Simulation summary

crystal, space group, case, method, remark, result
TiFeLa2O6, Fm-3m, -, hybrid DFT (HSE06), -, highest spin magnetic moment among all atomic sites 3.726 μB
neodymium oxide chloride (NdOCl), Cmme, -, DFT-PBEsol, -, highest spin magnetic moment among all atomic sites 2.825 μB
Ni11Co2Lu4B4, Cmmm, -, DFT-PBE, -, highest spin magnetic moment among all atomic sites 0.680 μB
VZrSe4, Pc, "-3.6% biaxial strain in (001), no Poisson relaxation", hybrid DFT (HSE06), -, highest spin magnetic moment among all atomic sites 1.553 μB
Mn5SbO12, C2/m, "+3.6% biaxial strain in (001), no Poisson relaxation", PBE+D3(BJ), -, highest spin magnetic moment among all atomic sites 2.928 μB; mean in-plane stress (negative in compression) 12.06 GPa
PtMnS4, P2/m, fixed TiPtS4 cell, DFT (LDA), -, highest spin magnetic moment among all atomic sites 2.640 μB
TiSrLiH6, F-43m, -1% strain applied along the [111] axis, AM05, -, highest spin magnetic moment among all atomic sites 0.780 μB
CrSrBa2O5, I4/mcm, -, DFT (r2SCAN), -, highest spin magnetic moment among all atomic sites 1.820 μB
Bi2Co2Ga2O9, Pbam, -, PBE+U, -, highest spin magnetic moment among all atomic sites 0.000 μB
SnZrCo2H6, Amm2, "AFM, alternating (100) planes", DFT (LDA), doubtful, highest spin magnetic moment among all atomic sites 0.000 μB
chromium germanium tritelluride (CrGeTe3), -, "nanosheet, biaxially strained in plane by -1.2%", DFT-PBE, -, highest spin magnetic moment among all atomic sites 2.953 μB
V2Ag3SbO6, C2/m, -, PBE+U, -, highest spin magnetic moment among all atomic sites 1.850 μB
HgMn5Se2Te4, P3m1, -, hybrid DFT (HSE06), -, highest spin magnetic moment among all atomic sites 4.544 μB
CuH4CoO4, P-1, -, rVV10, -, highest spin magnetic moment among all atomic sites 2.550 μB
Ba2MnFeO6, P4/mmm, -1.6% uniaxial strain along [100], DFT-PBEsol, "doubtful: differences from other cells or methods may come from unequal k-meshes, smearings or other settings", highest spin magnetic moment among all atomic sites 2.797 μB
Mn3V4YO12, C2/m, -, PBE+U, -, highest spin magnetic moment among all atomic sites 4.590 μB